crystal & symmetry & system & functional & remark & result \\
\hline
Ta2CrCo & Fm-3m, cubic & in the unit cell of Ta2CrRu & PBEsol+DMFT & - & maximum dynamically screened moment of a d shell in the paramagnetic state 0.750 Bohr magnetons; highest instantaneous on-site magnetic moment of the d electrons 1.795 Bohr magnetons; quasi-particle mass in units of the bare band mass 1.943 \\
MnAgGa & P63/mmc & - & PBEsol+DMFT & - & maximum dynamically screened moment of a d shell in the paramagnetic state 3.478 Bohr magnetons; highest instantaneous on-site magnetic moment of the d electrons 3.628 Bohr magnetons \\
MnP-type PdSi & Pnma, orthorhombic & -3.6% uniaxial strain parallel to [001] & PBEsol+DMFT & - & maximum dynamically screened moment of a d shell in the paramagnetic state 0.017 Bohr magnetons; highest instantaneous on-site magnetic moment of the d electrons 0.780 Bohr magnetons; quasi-particle mass in units of the bare band mass 1.012 \\
TiN & P-6m2, hexagonal & - & PBEsol+DMFT & - & maximum dynamically screened moment of a d shell in the paramagnetic state 0.224 Bohr magnetons; highest instantaneous on-site magnetic moment of the d electrons 1.432 Bohr magnetons; quasi-particle mass in units of the bare band mass 1.303 \\
Hf2ZrTi3Al6 & C2/m, monoclinic & - & PBEsol+DMFT & - & maximum dynamically screened moment of a d shell in the paramagnetic state 0.315 Bohr magnetons; highest instantaneous on-site magnetic moment of the d electrons 1.647 Bohr magnetons; quasi-particle mass in units of the bare band mass 1.197 \\
Sr2Fe2OSe2F2 & I4/mmm, tetragonal & - & PBEsol+DMFT & - & maximum dynamically screened moment of a d shell in the paramagnetic state 3.808 Bohr magnetons; highest instantaneous on-site magnetic moment of the d electrons 3.835 Bohr magnetons \\
TaFeIr2 & I-4m2, tetragonal & - & PBEsol+DMFT & not the ground state & maximum dynamically screened moment of a d shell in the paramagnetic state 1.509 Bohr magnetons; highest instantaneous on-site magnetic moment of the d electrons 2.252 Bohr magnetons; quasi-particle mass in units of the bare band mass 2.306 \\
TiSe2Cl2 & P-1 & on the lattice of ZrSe2Cl2 & PBEsol+DMFT & - & maximum dynamically screened moment of a d shell in the paramagnetic state 0.039 Bohr magnetons; highest instantaneous on-site magnetic moment of the d electrons 1.383 Bohr magnetons \\
WNiGa & P-62m, hexagonal & - & PBEsol+DMFT & - & maximum dynamically screened moment of a d shell in the paramagnetic state 0.065 Bohr magnetons; highest instantaneous on-site magnetic moment of the d electrons 1.046 Bohr magnetons; quasi-particle mass in units of the bare band mass 1.104 \\
Y2Mn2CoNiGe4 & C222, orthorhombic & - & PBEsol+DMFT & - & maximum dynamically screened moment of a d shell in the paramagnetic state 2.910 Bohr magnetons; highest instantaneous on-site magnetic moment of the d electrons 3.214 Bohr magnetons \\
Co2Ni2GeSi & P4mm, tetragonal & - & PBEsol+DMFT & - & maximum dynamically screened moment of a d shell in the paramagnetic state 0.414 Bohr magnetons; highest instantaneous on-site magnetic moment of the d electrons 1.412 Bohr magnetons; quasi-particle mass in units of the bare band mass 1.575 \\
MnIrBr6 & R-3, rhombohedral & - & PBEsol+DMFT & - & maximum dynamically screened moment of a d shell in the paramagnetic state 4.787 Bohr magnetons; highest instantaneous on-site magnetic moment of the d electrons 4.811 Bohr magnetons \\
SrIrRhS6 & P312, trigonal & - & PBEsol+DMFT & - & maximum dynamically screened moment of a d shell in the paramagnetic state 0.020 Bohr magnetons; highest instantaneous on-site magnetic moment of the d electrons 1.234 Bohr magnetons; quasi-particle mass in units of the bare band mass 1.017 \\
Pt8NiPd & P4/m, tetragonal & under biaxial strain of -0.8% in the (001) plane & PBEsol+DMFT & - & maximum dynamically screened moment of a d shell in the paramagnetic state 0.513 Bohr magnetons; highest instantaneous on-site magnetic moment of the d electrons 1.056 Bohr magnetons; quasi-particle mass in units of the bare band mass 1.208 \\
Sr2CuI6 & C2/m, monoclinic & - & PBEsol+DMFT & - & maximum dynamically screened moment of a d shell in the paramagnetic state 0.010 Bohr magnetons; highest instantaneous on-site magnetic moment of the d electrons 0.128 Bohr magnetons; quasi-particle mass in units of the bare band mass 1.000 \\
Ti4ZnInO2 & P-6m2, hexagonal & +2.4% (10-10) biaxial strain, out-of-plane dimension fixed & PBEsol+DMFT & - & maximum dynamically screened moment of a d shell in the paramagnetic state 0.265 Bohr magnetons; highest instantaneous on-site magnetic moment of the d electrons 1.650 Bohr magnetons; quasi-particle mass in units of the bare band mass 1.313 \\